Calculated properties

According to SevenNet-l3i5 (machine-learned potential), Hf8C5 (space group R-3m) has a ΔH_f of -0.82 eV/atom.
At the PBE level, RbBiZr2O6 (space group P4/mmm) shows a ΔH_f of -2.46 eV/atom.
According to TPSS, BiAlPAs (space group #156) has a ΔH_f of -0.11 eV/atom.
At the PET-OMat-S (machine-learned potential) level, PdNiS2 (space group #25) shows a ΔH_f of -0.36 eV/atom.